Compound; Case; Method; Remark; Result
(111) face of silicon with one hydrogen atom chemisorbed on every outermost atom; reaction Si-H* + SiH2(NEt2)2 → Si-SiH2(NEt2)* + HNEt2 (ligand exchange on a hydrogen-ended surface), cell area 1.15 nm²; HSE06-D3(BJ)//r²SCAN+rVV10; its k-points omit Γ, so the gap may be too wide; "theoretical gap of the thin slab with its surface states (before the step) 1.85 eV; highest occupied level of the slab (before the step, relative to vacuum) -5.28 eV; lowest unoccupied level of the slab (before the step, relative to vacuum) -3.43 eV; theoretical gap of the thin slab with its surface states (after the step, with any gaseous product gone) 1.85 eV; highest occupied level of the slab (after the step, with any gaseous product gone, relative to vacuum) -4.92 eV; lowest unoccupied level of the slab (after the step, with any gaseous product gone, relative to vacuum) -3.07 eV"
amorphous SiO2 with a surface OH density of 4.1 nm⁻²; "etch step (*O)2Si(OH)2 + HF(g) → (*O)SiF(OH)2 + *OH (HF breaking the Si-O back bond; once the site has reacted with 1 H2O), at the silicon atom originally bound to oxygen at 1.61, 1.63, 1.63 and 1.63 Å, with the 1.63 Å bond being cleaved, 1.45 nm² slab model"; HSE06-D3(BJ)//r²SCAN+rVV10; "one patch of a glass that a learned potential made; one site of one small amorphous model; the surface is metastable, as it has a lower form"; "theoretical gap of the thin slab with its surface states (before the step) 7.39 eV; highest occupied level of the slab (before the step, relative to vacuum) -9.02 eV; lowest unoccupied level of the slab (before the step, relative to vacuum) -1.63 eV; theoretical gap of the thin slab with its surface states (with the products adsorbed) 7.47 eV"